{"formula": "gas-phase reaction Al(CH3CH(CH2)CH3)3 → Al(CH3CH(CH2)CH3)2 + CH3CH(CH2)CH3", "xc": "a collision-limit estimate on CCSD(T)//PBE0-D3(BJ) with Lindemann falloff", "remark": "not checked against measurements", "log₁₀ k_ub (s⁻¹), upper bound at T = 300 °C and p(N2) = 100 Pa": -8.7}
{"formula": "the gas-phase reaction Hhfac → hfac + H", "case": "Hhfac: hexafluoroacetylacetone (enol), hfac: hexafluoroacetylacetonate", "xc": "a collision-limit estimate on ωB97M(2)//PBE0-D3(BJ) with Lindemann falloff", "remark": "not checked against measurements", "log₁₀ k_ub (s⁻¹), upper bound at T = 300 °C and p(N2) = 100 Pa": -20.6}
{"formula": "the gas-phase reaction Pt(acac)2 → Pt(acac)(CH3) + CH3C(O)CHCO", "case": "acac: acetylacetonate", "xc": "transition-state theory on ωB97M(2)//PBE0-D3(BJ) with Lindemann falloff", "remark": "the same calculation in ωB97M-V missed its lab check on main-group rates; the saddle lies below the separated products; a bond opens before this saddle, over an unknown barrier", "log₁₀ k_ub (s⁻¹), upper bound at T = 300 °C and p(N2) = 100 Pa": -6.3}
{"formula": "the gas-phase reaction Al(iPr-amd)Cl2 → AlCl2 + iPr-amd", "case": "iPr-amd: N,N'-diisopropylacetamidinate", "xc": "a collision-limit estimate on ωB97M-V//PBE0-D3(BJ) with Lindemann falloff", "remark": "not checked against measurements", "log₁₀ k_ub (s⁻¹), upper bound at T = 300 °C and p(N2) = 100 Pa": -28.2}
{"formula": "gas-phase reaction SiCl2(CH3)2 → SiCl2CH3 + CH3", "xc": "a collision-limit estimate on ωB97M(2)//PBE0-D3(BJ) with Lindemann falloff", "remark": "not checked against measurements", "log₁₀ k_ub (s⁻¹), upper bound at T = 300 °C and p(N2) = 100 Pa": -17.4}
{"formula": "gas-phase reaction Al(CH3CH(CH2)CH3)2(CH3O) → Al(CH3CH(CH2)CH3)2 + CH3O", "xc": "a collision-limit estimate on PBE0-D3(BJ) with Lindemann falloff", "remark": "not checked against measurements", "log₁₀ k_ub (s⁻¹), upper bound at T = 300 °C and p(N2) = 100 Pa": -22.8}
{"formula": "the gas-phase reaction Al(N(CH3)2)2(acac) → Al(N(CH3)2)2 + acac", "case": "acac: acetylacetonate", "xc": "a collision-limit estimate on ωB97M-V//PBE0-D3(BJ) with Lindemann falloff", "remark": "not checked against measurements", "log₁₀ k_ub (s⁻¹), upper bound at T = 300 °C and p(N2) = 100 Pa": -30.8}
{"formula": "gas-phase reaction HMe-amd → CH3NHC(CH3)N + CH3", "case": "HMe-amd: N,N'-dimethylacetamidine", "xc": "a collision-limit estimate on PBE0-D3(BJ) with Lindemann falloff", "remark": "not checked against measurements", "log₁₀ k_ub (s⁻¹), upper bound at T = 300 °C and p(N2) = 100 Pa": -9.8}
{"formula": "gas-phase reaction CH3CHCHN(CH3)CH3 → CH3CHCHNCH3 + CH3", "xc": "a collision-limit estimate on PBE0-D3(BJ) with Lindemann falloff", "remark": "not checked against measurements", "log₁₀ k_ub (s⁻¹), upper bound at T = 300 °C and p(N2) = 100 Pa": -5.3}
{"formula": "gas-phase reaction WCl6 → WCl5 + Cl", "xc": "a collision-limit estimate on ωB97M(2)//PBE0-D3(BJ) with Lindemann falloff", "remark": "not checked against measurements; spin-orbit coupling is treated only roughly", "log₁₀ k_ub (s⁻¹), upper bound at T = 300 °C and p(N2) = 100 Pa": -1.1}
{"formula": "gas-phase reaction RuO3 → RuO2 + O", "xc": "a collision-limit estimate on CCSD(T)//PBE0-D3(BJ) with Lindemann falloff", "remark": "not checked against measurements; the products need a change of spin", "log₁₀ k_ub (s⁻¹), upper bound at T = 300 °C and p(N2) = 100 Pa": -26.6}
{"formula": "the gas-phase reaction CH3C(O)CHCCH2 → CH3CO + CH2CCH", "xc": "a collision-limit estimate on PBE0-D3(BJ) with Lindemann falloff", "remark": "not checked against measurements", "log₁₀ k_ub (s⁻¹), upper bound at T = 300 °C and p(N2) = 100 Pa": -9.4}
{"formula": "gas-phase reaction SiH2Cl2 → SiHCl2 + H", "xc": "a collision-limit estimate on CCSD(T)//PBE0-D3(BJ) with Lindemann falloff", "remark": "not checked against measurements", "log₁₀ k_ub (s⁻¹), upper bound at T = 300 °C and p(N2) = 100 Pa": -20.2}
{"formula": "gas-phase reaction AlH2(iPr-amd) → AlH2(CH3) + CH3CH(CH3)NCNCH(CH3)CH3", "case": "iPr-amd: N,N'-diisopropylacetamidinate", "xc": "transition-state theory on ωB97M-V//PBE0-D3(BJ) with Lindemann falloff", "remark": "this method missed its lab check on main-group rates; the saddle lies below the separated products; a bond opens before this saddle, over an unknown barrier", "log₁₀ k_ub (s⁻¹), upper bound at T = 300 °C and p(N2) = 100 Pa": -9.7}
{"formula": "gas-phase reaction SiCl3I → SiCl3 + I", "xc": "a collision-limit estimate on CCSD(T)//PBE0-D3(BJ) with Lindemann falloff", "remark": "not checked against measurements", "log₁₀ k_ub (s⁻¹), upper bound at T = 300 °C and p(N2) = 100 Pa": -11.8}
{"formula": "gas-phase reaction Si(CH3)3(N(C(CH3)(NCH3))(CH3)) → Si(CH3)3(NC(CH3)(NCH3)) + CH3", "xc": "a collision-limit estimate on CCSD(T)//PBE0-D3(BJ) with Lindemann falloff", "remark": "not checked against measurements; a species has a lower, rearranged form", "log₁₀ k_ub (s⁻¹), upper bound at T = 300 °C and p(N2) = 100 Pa": -10.8}
{"formula": "gas-phase reaction Rh(C2H4)2(acac) → Rh(C2H4)2 + acac", "case": "acac: acetylacetonate", "xc": "a collision-limit estimate on CCSD(T)//PBE0-D3(BJ) with Lindemann falloff", "remark": "not checked against measurements", "log₁₀ k_ub (s⁻¹), upper bound at T = 300 °C and p(N2) = 100 Pa": -13.3}
{"formula": "the gas-phase reaction Sc(N(CH3)2)3 → ScH(N(CH3)2)2 + CH3NCH2", "xc": "transition-state theory on PBE0-D3(BJ) with Lindemann falloff", "remark": "the same calculation in ωB97M-V missed its lab check on main-group rates; the saddle lies below the separated products", "log₁₀ k_ub (s⁻¹), upper bound at T = 300 °C and p(N2) = 100 Pa": 0.7}
{"formula": "gas-phase reaction CH2NH → CH2N + H", "xc": "a collision-limit estimate on ωB97M-V//PBE0-D3(BJ) with Lindemann falloff", "remark": "not checked against measurements", "log₁₀ k_ub (s⁻¹), upper bound at T = 300 °C and p(N2) = 100 Pa": -20.4}
{"formula": "gas-phase reaction Ru(C6H6)(tmm) → Ru(C6H6) + tmm", "case": "tmm: trimethylenemethane", "xc": "a collision-limit estimate on ωB97M(2)//PBE0-D3(BJ) with Lindemann falloff", "remark": "not checked against measurements; far from the other functionals; a species has a lower, rearranged form", "log₁₀ k_ub (s⁻¹), upper bound at T = 300 °C and p(N2) = 100 Pa": -29.1}
{"formula": "the gas-phase reaction Al(CH3CH(CH2)CH3)2(CH3O) → Al(CH3CH(CH2)CH3)(CH3CHCH2)(CH3O) + CH3", "xc": "a collision-limit estimate on CCSD(T)//PBE0-D3(BJ) with Lindemann falloff", "remark": "not checked against measurements", "log₁₀ k_ub (s⁻¹), upper bound at T = 300 °C and p(N2) = 100 Pa": -10.8}
{"formula": "gas-phase reaction Ti(C6H6)2 → Ti(C6H6) + C6H6", "xc": "a collision-limit estimate on PBE0-D3(BJ) with Lindemann falloff", "remark": "not checked against measurements; a ground state's spin is unsure; the products need a change of spin", "log₁₀ k_ub (s⁻¹), upper bound at T = 300 °C and p(N2) = 100 Pa": -7.3}
{"formula": "the gas-phase reaction TiBr4 → TiBr3 + Br", "xc": "a collision-limit estimate on PBE0-D3(BJ) with Lindemann falloff", "remark": "not checked against measurements", "log₁₀ k_ub (s⁻¹), upper bound at T = 300 °C and p(N2) = 100 Pa": -11.6}
{"formula": "gas-phase reaction cyclo[C(CH(CH3)2)CH2CH2CH(CH3)CH2CH] → cyclo[C(CHCH3)CH2CH2CH(CH3)CH2CH] + CH3", "xc": "a collision-limit estimate on PBE0-D3(BJ) with Lindemann falloff", "remark": "not checked against measurements", "log₁₀ k_ub (s⁻¹), upper bound at T = 300 °C and p(N2) = 100 Pa": -7.6}
{"formula": "the gas-phase reaction Al(EtCp)Cl2 → AlCl2 + EtCp", "xc": "a collision-limit estimate on ωB97M(2)//PBE0-D3(BJ) with Lindemann falloff", "remark": "not checked against measurements", "log₁₀ k_ub (s⁻¹), upper bound at T = 300 °C and p(N2) = 100 Pa": -11.1}
{"formula": "gas-phase reaction CH3CHCHC(CH3)O → CH3CHCHCO + CH3", "xc": "a collision-limit estimate on ωB97M(2)//PBE0-D3(BJ) with Lindemann falloff", "remark": "not checked against measurements", "log₁₀ k_ub (s⁻¹), upper bound at T = 300 °C and p(N2) = 100 Pa": -13.6}
{"formula": "gas-phase reaction EtCpH → EtCp + H", "case": "EtCpH: 1-ethylcyclopentadiene", "xc": "a collision-limit estimate on PBE0-D3(BJ) with Lindemann falloff", "remark": "not checked against measurements", "log₁₀ k_ub (s⁻¹), upper bound at T = 300 °C and p(N2) = 100 Pa": -12.5}
{"formula": "the gas-phase reaction Ru(C2H5)Cp(CO)2 → RuCp(CO)2 + C2H5", "xc": "a collision-limit estimate on PBE0-D3(BJ) with Lindemann falloff", "remark": "not checked against measurements", "log₁₀ k_ub (s⁻¹), upper bound at T = 300 °C and p(N2) = 100 Pa": 1.0}
{"formula": "gas-phase reaction CHICO → CHI + CO", "xc": "a collision-limit estimate on r2SCAN-D4//PBE0-D3(BJ) with Lindemann falloff", "remark": "not checked against measurements; a ground state's spin is unsure", "log₁₀ k_ub (s⁻¹), upper bound at T = 300 °C and p(N2) = 100 Pa": -13.3}
{"formula": "gas-phase reaction HfBr3 → HfBr2 + Br", "xc": "a collision-limit estimate on PBE0-D3(BJ) with Lindemann falloff", "remark": "not checked against measurements", "log₁₀ k_ub (s⁻¹), upper bound at T = 300 °C and p(N2) = 100 Pa": -25.8}
{"formula": "gas-phase reaction O2 → 2 O", "xc": "a collision-limit estimate on ωB97M(2)//PBE0-D3(BJ) with Lindemann falloff", "remark": "not checked against measurements", "log₁₀ k_ub (s⁻¹), upper bound at T = 300 °C and p(N2) = 100 Pa": -38.4}
{"formula": "gas-phase reaction CHCCHO → CHCCO + H", "xc": "a collision-limit estimate on ωB97M-V//PBE0-D3(BJ) with Lindemann falloff", "remark": "not checked against measurements", "log₁₀ k_ub (s⁻¹), upper bound at T = 300 °C and p(N2) = 100 Pa": -17.9}